With rev-vdW-DF2, we obtain for CH2CH(C)O adsorbed on Rh(211) (remark: this method missed its lab check) an energy of formation from CH4(g), H2O(g) and H2(g) of 3.03 eV. Calculations on interstitial molecular O2 in amorphous gallium zinc oxide (Ga:Zn = 1:2) (relative to O2 gas with E_F at the conduction band minimum, for a void-adjacent site whose q = 0 configuration is triplet O2 with neither O metal-bound) with HSE06 (relaxed in HSE06) (remark: a learned potential made the glass; not checked against measurements, and a related check on crystals missed; without dispersion; one site in one model) yield a formation energy at charge 0 of 1.11 eV and a formation energy at charge -2 of -0.14 eV. With RPBE//rev-vdW-DF2, we obtain for adsorbed BH2 on Mo(110) with preadsorbed Br at 6.2 atoms/nm² (surface cell area 1.12 nm²) (remark: the same calculation in rev-vdW-DF2 missed its lab check on clean surfaces) a ΔE_f [BH3(g)/H2(g) reference] of -1.45 eV and a change in adsorption energy relative to the clean surface (positive = weaker binding) of 0.60 eV. Calculations on atomic O adsorbed on Ni/Si-terminated NiSi(010) (axes b < a < c) with optB88-vdW//rev-vdW-DF2 (remark: the same calculation in rev-vdW-DF2 missed its lab check) yield a ΔE_f [H2O(g)/H2(g) reference] of -1.36 eV. Calculations on interstitial N2 in an amorphous In–Ga–Zn oxide with atomic ratio In:Ga:Zn = 3:1:1 (site beside a cavity, molecular N2 when q = 0, no metal–N bond at either end, n-type limit with E_F at the CBM, vs. N2 gas) with DD-PBE0 (remark: a learned potential made the glass; not checked against measurements; without dispersion; one site in one model) yield a formation energy at charge 0 of 1.02 eV. With HSE06 (relaxed in HSE06), we obtain for oxygen interstitial (O_i) in a-In-Ga-Zn-O with In:Ga:Zn = 1:1:4 (at a site where it rests at charge 0 as a peroxide ion, with O bonded to Ga at 1.87 Å, Zn at 2.01 Å, and O bonded to In at 2.10 Å, Ga at 2.16 Å, Fermi level at the conduction band minimum, against ½O2) (remark: a learned potential made the glass; not checked against measurements, and a related check on crystals missed; one site in one model; includes a lasting rearrangement of the glass) a formation energy at charge 0 of 1.26 eV and a formation energy at charge -2 of -1.97 eV. With r²SCAN, we obtain for Ga-on-Al substitutional defect near the amorphous Al2O3/amorphous InGaZnO4 heterointerface (0.5 Å into the amorphous Al2O3 from interface 1, at a site bonded to 4 O, Fermi level at the VBM of amorphous InGaZnO4, against α-Ga and fcc Al) (remark: one site in one model; not checked against measurements) a formation energy of the defect with charge q = 0 of 3.16 eV. With RPBE//rev-vdW-DF2, we obtain for CHCC* on Ni(111) (remark: the same calculation in rev-vdW-DF2 missed its lab check) a ΔE_f [CH4(g)/H2(g) reference] of 5.44 eV.